Simulation summary

Q: What does derived from AMSET without the carriers' screening of phonons (r2SCAN's bands fitted to HSE06's, with spin-orbit coupling), and from the phonons' Boltzmann equation (r2SCAN+rVV10) give for AgBe2AlTe4 in I-42m?
A: The peak n-type ZT at 900 K with the lattice thermal conductivity scaled from 300 K is 0.83.

Task: estimate the derived from AMSET without the carriers' screening of phonons (r2SCAN's bands fitted to HSE06's, with spin-orbit coupling), and from the phonons' Boltzmann equation (r2SCAN) result for Mg2SnGeN4 in Pmn21.
Answer: peak n-type ZT at 900 K with the lattice thermal conductivity scaled from 300 K 0.0234

Task: estimate the derived from AMSET without the carriers' screening of phonons (r2SCAN's bands fitted to HSE06's, with spin-orbit coupling), and from the phonons' Boltzmann equation (r2SCAN+rVV10) result for tetragonal CdZn4Se5 in No. 82 (temperature: 300).
Answer: peak n-type ZT at 900 K with the lattice thermal conductivity scaled from 300 K 0.175

Q: What does derived from AMSET without the carriers' screening of phonons (r2SCAN's bands fitted to HSE06's, with spin-orbit coupling), and from the phonons' Boltzmann equation (r2SCAN+rVV10) give for orthorhombic La3InTe6 in No. 36?
A: The peak n-type ZT at 900 K with the lattice thermal conductivity scaled from 300 K is 0.919.